formula & space group & system & functional & remark & result \\
\hline
alpha-NbPd$_3$ & - & - & PBEsol & - & theoretical band gap 0.00 eV \\
Ba$_2$ZrPbO$_6$ & P4/mmm, No. 123 & - & PBE & - & theoretical band gap 1.12 eV \\
NiAs-type MoN & P6$_3$/mmc, No. 194 & at 2.5 GPa & PBE & without LO-TO splitting & highest-frequency Γ mode without LO–TO splitting 614 cm-1 \\
CrBr$_3$ & - & 2D sheet & r2SCAN & without LO-TO splitting & highest-frequency Γ mode without LO–TO splitting 314 cm-1 \\
WMoS$_2$Se$_2$ & P$\bar{6}$m2, No. 187 & -2% uniaxial strain along [1-100] & PET-OMat-S+D3(BJ) (machine-learned potential) & - & lowest Γ-point phonon frequency excluding acoustic modes (imaginary reported as negative) 23.84 cm-1 \\
ordered Mg$_{0.2}$Zn$_{0.8}$O & C2/m, No. 12 & -1% biaxial strain in the (001) plane & PBEsol & without LO-TO splitting & highest-frequency Γ mode without LO–TO splitting 509 cm-1 \\
NiRu$_2$Zn & P4/mmm, No. 123 & - & PBEsol & - & V/N 12.6 A^3/atom \\
Rb$_3$Co$_2$O$_4$ & Cmcm, No. 63 & - & r2SCAN & - & magnetization M 0.33 μB/atom \\